| compound | case | functional | remark | E(+2/0) − E_v, m-HfO2 [eV] |
|---|---|---|---|---|
| Si on Hf's site near the interface of monoclinic HfO2(001) on amorphous SiO2 | depth 3.9 Å into m-HfO2 measured from interface 1, 7 O neighbours | TASK | one site in one model; includes a wider rearrangement of the stack; involves a charge at which the stack's own anions bond to each other; the same calculation in HSE06 missed its lab check | 0.84 |